Calculated properties

GGA-PBEsol run on NaMo6S8 (space group R-3) finished: spin polarisation of the current, negative for the minority spin = 0.0 %, ratio of the highest to the lowest plasma frequency = 1.12
r²SCAN run on Ni₂Po₂I (space group R-3m) finished: spin polarisation of the current, negative for the minority spin = 0.0 %
r2SCAN+rVV10 run on Sc₄Ru₃Cl₂ (space group I4/mmm) finished: spin polarisation of the current, negative for the minority spin = 0.0 %, root-mean-square Fermi velocity = 4.70 10⁵ m/s, lowest plasma frequency of any direction = 1.01 eV, resistivity times mean free path = 29.3 10⁻¹⁶ Ω m², resistivity times mean free path, along the best axis = 21.1 10⁻¹⁶ Ω m², resistivity times mean free path, along the worst axis = 130.9 10⁻¹⁶ Ω m²
r²SCAN run on LiCaGe₂ (space group Pnma) finished: spin polarisation of the current, negative for the minority spin = 0.0 %, lowest plasma frequency of any direction = 2.05 eV, highest plasma frequency of any direction = 3.76 eV, resistivity times mean free path = 29.2 10⁻¹⁶ Ω m², resistivity times mean free path, along the best axis = 17.5 10⁻¹⁶ Ω m², resistivity times mean free path, along the worst axis = 49.5 10⁻¹⁶ Ω m²
GGA-PBE run on CsPd₄P₂ (space group Cmmm) finished: spin polarisation of the current, negative for the minority spin = 0.0 %
r2SCAN+rVV10 run on Rb₂Mo₃As₃ (space group P-6m2) finished: spin polarisation of the current, negative for the minority spin = 0.0 %, root-mean-square Fermi velocity = 2.78 10⁵ m/s, lowest plasma frequency of any direction = 0.66 eV, resistivity times mean free path = 63.9 10⁻¹⁶ Ω m², resistivity times mean free path, along the best axis = 27.2 10⁻¹⁶ Ω m², resistivity times mean free path, along the worst axis = 195.1 10⁻¹⁶ Ω m²
r2SCAN+rVV10 run on Pt₂SbTe₂ (space group P6₃/mmc) finished: spin polarisation of the current, negative for the minority spin = 0.0 %, root-mean-square Fermi velocity = 6.00 10⁵ m/s, lowest plasma frequency of any direction = 3.64 eV, resistivity times mean free path = 22.0 10⁻¹⁶ Ω m², resistivity times mean free path, along the best axis = 20.9 10⁻¹⁶ Ω m², resistivity times mean free path, along the worst axis = 24.8 10⁻¹⁶ Ω m²
r2SCAN+rVV10 run on ThAsTe (space group I4/mmm) finished: spin polarisation of the current, negative for the minority spin = 0.0 %
r2SCAN+rVV10 run on Ba₃Pt₂Bi₂I (space group R-3m) finished: spin polarisation of the current, negative for the minority spin = 0.0 %, root-mean-square Fermi velocity = 6.66 10⁵ m/s, lowest plasma frequency of any direction = 0.10 eV, resistivity times mean free path = 53.9 10⁻¹⁶ Ω m², resistivity times mean free path, along the best axis = 35.9 10⁻¹⁶ Ω m², highest plasma frequency of any direction = 3.05 eV
r²SCAN run on TaRh₂B₂ (space group P3₁) finished: spin polarisation of the current, negative for the minority spin = 0.0 %, lowest plasma frequency of any direction = 1.66 eV, highest plasma frequency of any direction = 1.89 eV, resistivity times mean free path = 33.4 10⁻¹⁶ Ω m², resistivity times mean free path, along the best axis = 29.6 10⁻¹⁶ Ω m², resistivity times mean free path, along the worst axis = 35.8 10⁻¹⁶ Ω m²
r²SCAN run on YRuB2 (space group Pnma) finished: spin polarisation of the current, negative for the minority spin = 0.0 %, lowest plasma frequency of any direction = 2.07 eV, highest plasma frequency of any direction = 2.25 eV, resistivity times mean free path = 21.6 10⁻¹⁶ Ω m², resistivity times mean free path, along the best axis = 19.5 10⁻¹⁶ Ω m², resistivity times mean free path, along the worst axis = 24.5 10⁻¹⁶ Ω m²
r2SCAN+rVV10 run on Cs₂PdPb₆ (space group P-62m) finished: spin polarisation of the current, negative for the minority spin = 0.0 %, root-mean-square Fermi velocity = 4.78 10⁵ m/s, lowest plasma frequency of any direction = 1.11 eV, resistivity times mean free path = 33.3 10⁻¹⁶ Ω m², resistivity times mean free path, along the best axis = 13.4 10⁻¹⁶ Ω m², resistivity times mean free path, along the worst axis = 128.1 10⁻¹⁶ Ω m²
r²SCAN run on ScReC2 (space group R3m) finished: spin polarisation of the current, negative for the minority spin = 0.0 %, lowest plasma frequency of any direction = 0.21 eV, highest plasma frequency of any direction = 1.93 eV, resistivity times mean free path = 100.9 10⁻¹⁶ Ω m², resistivity times mean free path, along the best axis = 67.6 10⁻¹⁶ Ω m², Fermi velocity = 4.40 10⁵ m/s
r²SCAN run on MnNiGaGe₂ (space group P4/nmm) finished: spin polarisation of the current, negative for the minority spin = 0.0 %, lowest plasma frequency of any direction = 1.84 eV, highest plasma frequency of any direction = 4.82 eV, resistivity times mean free path = 16.5 10⁻¹⁶ Ω m², resistivity times mean free path, along the best axis = 11.9 10⁻¹⁶ Ω m², resistivity times mean free path, along the worst axis = 71.6 10⁻¹⁶ Ω m²
r2SCAN+rVV10 run on SrNi₃Ge₂ (space group P6₃/mmc) finished: spin polarisation of the current, negative for the minority spin = 0.0 %, root-mean-square Fermi velocity = 5.87 10⁵ m/s, lowest plasma frequency of any direction = 1.18 eV, resistivity times mean free path = 13.1 10⁻¹⁶ Ω m², resistivity times mean free path, along the best axis = 9.0 10⁻¹⁶ Ω m², resistivity times mean free path, along the worst axis = 128.4 10⁻¹⁶ Ω m²
GGA-PBEsol run on La4Pt2Au (space group I-42d) finished: spin polarisation of the current, negative for the minority spin = 0.0 %
r²SCAN run on Ti5Ru7Sb3 (space group R3m) finished: spin polarisation of the current, negative for the minority spin = -18 %, lowest plasma frequency of any direction = 0.80 eV, highest plasma frequency of any direction = 1.56 eV, resistivity times mean free path = 45.9 10⁻¹⁶ Ω m², resistivity times mean free path, along the best axis = 37.4 10⁻¹⁶ Ω m², resistivity times mean free path, along the worst axis = 84.1 10⁻¹⁶ Ω m²
r2SCAN+rVV10 run on Ti₂Mo₃Si₃ (space group Fmm2) finished: spin polarisation of the current, negative for the minority spin = 0.0 %, Fermi velocity = 1.91 10⁵ m/s, lowest plasma frequency of any direction = 1.67 eV, resistivity times mean free path = 25.9 10⁻¹⁶ Ω m², resistivity times mean free path, along the best axis = 18.7 10⁻¹⁶ Ω m², resistivity times mean free path, along the worst axis = 34.7 10⁻¹⁶ Ω m²
r2SCAN+rVV10 run on NdPt₂B₂C (space group I4/mmm) finished: spin polarisation of the current, negative for the minority spin = 0.0 %, root-mean-square Fermi velocity = 6.13 10⁵ m/s, lowest plasma frequency of any direction = 5.04 eV, resistivity times mean free path = 12.9 10⁻¹⁶ Ω m², resistivity times mean free path, along the best axis = 11.9 10⁻¹⁶ Ω m², resistivity times mean free path, along the worst axis = 13.4 10⁻¹⁶ Ω m²
GGA-PBEsol run on Li₅Pt₄ (space group P-3m1) finished: spin polarisation of the current, negative for the minority spin = 0.0 %
GGA-PBEsol run on Lu₂ZrSb₂ (space group P4/nmm) finished: spin polarisation of the current, negative for the minority spin = 0.0 %, ratio of the middle to the lowest plasma frequency = 4.0
r²SCAN run on SrN (space group C2/m) finished: spin polarisation of the current, negative for the minority spin = -1 %, lowest plasma frequency of any direction = 0.30 eV, highest plasma frequency in r2SCAN = 1.90 eV, resistivity times mean free path = 68.2 10⁻¹⁶ Ω m², resistivity times mean free path, along the best axis = 33.8 10⁻¹⁶ Ω m², resistivity times mean free path, along the worst axis = 957.0 10⁻¹⁶ Ω m²
r²SCAN run on Cu2Zr2Te5 (space group P-3m1) finished: spin polarisation of the current, negative for the minority spin = 0.0 %, lowest plasma frequency of any direction = 0.31 eV, highest plasma frequency of any direction = 1.83 eV, resistivity times mean free path = 78.5 10⁻¹⁶ Ω m², resistivity times mean free path, along the best axis = 53.6 10⁻¹⁶ Ω m², root-mean-square Fermi velocity = 3.36 10⁵ m/s
r2SCAN+rVV10 run on Ba₃Ge₂N₂ (space group P2₁/m) finished: spin polarisation of the current, negative for the minority spin = 0.0 %, Fermi velocity = 4.40 10⁵ m/s, lowest plasma frequency of any direction = 0.39 eV, resistivity times mean free path = 56.1 10⁻¹⁶ Ω m², resistivity times mean free path, along the best axis = 19.7 10⁻¹⁶ Ω m², highest plasma frequency of any direction = 3.32 eV
r²SCAN run on V₅Mo₇P₄ (space group C2) finished: spin polarisation of the current, negative for the minority spin = 0.0 %, lowest plasma frequency of any direction = 1.79 eV, highest plasma frequency of any direction = 1.95 eV, resistivity times mean free path = 35.2 10⁻¹⁶ Ω m², resistivity times mean free path, along the best axis = 32.8 10⁻¹⁶ Ω m², resistivity times mean free path, along the worst axis = 37.4 10⁻¹⁶ Ω m²
r2SCAN+rVV10 run on LuCo₃B₂ (space group P6/mmm) finished: spin polarisation of the current, negative for the minority spin = 21 %, root-mean-square Fermi velocity = 3.78 10⁵ m/s, lowest plasma frequency of any direction = 2.70 eV, resistivity times mean free path = 16.4 10⁻¹⁶ Ω m², resistivity times mean free path, along the best axis = 9.7 10⁻¹⁶ Ω m², resistivity times mean free path, along the worst axis = 25.1 10⁻¹⁶ Ω m²
r²SCAN run on LiNb2O4 (space group Pmma) finished: spin polarisation of the current, negative for the minority spin = 0.0 %, lowest plasma frequency of any direction = 0.05 eV, highest plasma frequency of any direction = 2.41 eV, resistivity times mean free path = 40.5 10⁻¹⁶ Ω m², resistivity times mean free path, along the best axis = 24.9 10⁻¹⁶ Ω m², root-mean-square Fermi velocity = 2.70 10⁵ m/s
r²SCAN run on Ac₂BiPo (space group P4/mmm) finished: spin polarisation of the current, negative for the minority spin = 0.0 %
r2SCAN+rVV10 run on Ba₂RhH₄ (space group I4/mmm) finished: spin polarisation of the current, negative for the minority spin = 22 %, root-mean-square Fermi velocity = 3.99 10⁵ m/s, lowest plasma frequency of any direction = 1.18 eV, resistivity times mean free path = 34.9 10⁻¹⁶ Ω m², resistivity times mean free path, along the best axis = 26.9 10⁻¹⁶ Ω m², resistivity times mean free path, along the worst axis = 85.6 10⁻¹⁶ Ω m²
r2SCAN+rVV10 run on Ba₂Ga₂Se (space group R-3m) finished: spin polarisation of the current, negative for the minority spin = 0.0 %, root-mean-square Fermi velocity = 3.97 10⁵ m/s, lowest plasma frequency of any direction = 0.27 eV, resistivity times mean free path = 51.6 10⁻¹⁶ Ω m², resistivity times mean free path, along the best axis = 34.6 10⁻¹⁶ Ω m², highest plasma frequency of any direction = 2.54 eV
r²SCAN run on CaTaN2 (space group P63/mmc) finished: spin polarisation of the current, negative for the minority spin = 0.0 %
r²SCAN run on Cs₂Nb₃Sn₅Br (space group P-6m2) finished: spin polarisation of the current, negative for the minority spin = 5 %, lowest plasma frequency of any direction = 0.09 eV, highest plasma frequency of any direction = 3.97 eV, resistivity times mean free path = 30.9 10⁻¹⁶ Ω m², resistivity times mean free path, along the best axis = 20.6 10⁻¹⁶ Ω m², root-mean-square Fermi velocity = 6.27 10⁵ m/s